According to optB88-vdW//r2SCAN+rVV10, the reaction [C2H5O]* + RuCp2 → C5H5* + [C2H5O]Ru(C5H5) (RuCp2 = bis(cyclopentadienyl)ruthenium) at a full inhibitor layer of ethanol (bound by EtOH → C2H5O* + ½ H2; 5.7 per nm²) on bare Ru(0001) (1.57 nm² cell) (remark: not checked against measurements; a lower path may exist; from a constrained structure, not a true saddle) has an activation energy Ea referenced to the adsorbed state of 3.60 eV.
At the transition-state theory on rev-vdW-DF2//r2SCAN+rVV10 level, the reaction O-H* + Co(iPr-amd)2 → O-Co(iPr-amd)* + HiPr-amd (Co(iPr-amd)2 = bis(N,N'-diisopropylacetamidinato)cobalt) at a full inhibitor layer of (dimethylamino)trimethylsilane (bound by SiMe3(NMe2) + H* → SiC3H9* + C2H7N; 0.7 per nm²) on methylated amorphous SiO2 with 2.8 Si-CH3/nm² and 1.4 OH/nm² (model of SiOCH) (1.45 nm² cell, gas at 10 Pa) (remark: not checked against measurements; its electronic state is in doubt; one patch of a glass that a learned potential made; the slab may have a lower form; with estimated vibrations) shows an EA (Arrhenius) for volatile product desorption at 250 °C of 1.02 eV and a log10 of the desorption rate constant of the gaseous product in s⁻¹ at 250 °C of 9.7.
At the transition-state theory on optB88-vdW//r2SCAN+rVV10 level, the reaction Hf(NMe2)4 → Hf(NMe2)3* + NMe2* (Hf(NMe2)4 = tetrakis(dimethylamido)hafnium) at a full inhibitor layer of aniline (bound by aniline → C6H6N* + ½ H2; 2.7 per nm²) on bare W(110) (1.48 nm² cell, gas at 10 Pa) (remark: not checked against measurements; the inhibitors move aside, over an unknown barrier; the product can fall back, so it assumes a further step that takes 1 s; with estimated vibrations) shows a log10 of the site-normalized net reaction rate in s⁻¹ at 150 °C, with competing channels neglected of -16.8, a log10 of the site-normalized net reaction rate in s⁻¹ at 250 °C, with competing channels neglected of -15.8 and a log10 of the site-normalized net reaction rate in s⁻¹ at 350 °C, with competing channels neglected of -16.3.
At the transition-state theory on rev-vdW-DF2//r2SCAN+rVV10 level, the reaction Hf(NMe2)4 → HfC8H24N4(H)* (in which the surface's O-H bond parts, with what it took from the surface in brackets; Hf(NMe2)4 = tetrakis(dimethylamido)hafnium) at a full inhibitor layer of dichlorodimethylsilane (bound by SiMe2Cl2 + H* → SiC2H6Cl* + HCl; 3.3 per nm²) on amorphous HfO2 with 6.7 OH per nm² (1.19 nm² cell, gas at 10 Pa) (remark: not checked against measurements; one patch of a glass that a learned potential made; the product can fall back, so it assumes a further step that takes 1 s; with estimated vibrations) shows a log10 of the site-normalized net reaction rate in s⁻¹ at 150 °C, with competing channels neglected of -19.9, a log10 of the site-normalized net reaction rate in s⁻¹ at 250 °C, with competing channels neglected of -20.1 and a log10 of the site-normalized net reaction rate in s⁻¹ at 350 °C, with competing channels neglected of -20.2.
At the optB88-vdW//r2SCAN+rVV10 level, H2 adsorbed on a full inhibitor layer of ethanethiol (bound by EtSH → C2H5S* + ½ H2; 5.0 per nm²) on TiN(100) (clean surface) (1.78 nm² cell) (remark: r2SCAN+rVV10 missed its lab check on layers' densities and losses) shows a ΔE_ads for the molecularly adsorbed state (negative = stable) of -0.03 eV.
At the optB88-vdW//r2SCAN+rVV10 level, the reaction C8H20NSi* → CH2* + C7H18NSi* at a full inhibitor layer of butyl(dimethylamino)dimethylsilane (bound by SiMe2(nBu)(NMe2) → SiC8H20N* + ½ H2; 1.3 per nm²) on clean Cu(111) surface (1.48 nm² cell) (remark: r2SCAN+rVV10 missed its lab check on layers' densities and losses; other bonds change too; the products may lie far above their lowest places) shows a ΔEr (products adsorbed on the surface) of 1.21 eV.
At the transition-state theory on rev-vdW-DF2//r2SCAN+rVV10 level, the reaction HfCp(OMe)3 → C8H13HfO3* + H* (by C-H scission, on the surface's metal atoms; HfCp(OMe)3 = (cyclopentadienyl)trimethoxohafnium) on bare TaN(100), cubic phase, distorted (1.54 nm² cell, gas at 10 Pa) (remark: this method missed its lab check on sticking probabilities; a structure isn't fully relaxed; assumes that the H is carried off; its electronic state is in doubt; the ideal slab's distortion is peculiar to this cell; with estimated vibrations) shows a log10 of the site-normalized net reaction rate in s⁻¹ at 150 °C, with competing channels neglected of -0.8, a log10 of the site-normalized net reaction rate in s⁻¹ at 250 °C, with competing channels neglected of 1.8, a log10 of the site-normalized net reaction rate in s⁻¹ at 350 °C, with competing channels neglected of 3.4 and a log10 of the site-normalized net reaction rate in s⁻¹ at 450 °C, with competing channels neglected of 4.0.
At the r2SCAN+rVV10 level, MoO2Cl2 adsorbed on a full inhibitor layer of (dimethylamino)dimethyl(octyl)silane (bound by SiMe2(nOct)(NMe2) → SiC12H28N* + ½ H2; 2.6 per nm²) on clean Mo(110) surface (1.54 nm² cell) (remark: the adsorbed precursor is ionized, so this holds only at about one per cell) shows a shortest distance from the molecule's Mo to an inhibitor's H of 2.96 Å, a precursor Mo height relative to the top of the undisturbed layer (highest heavy atom) of -2.9 Å and an adsorbate net charge from Bader analysis of -0.69 e.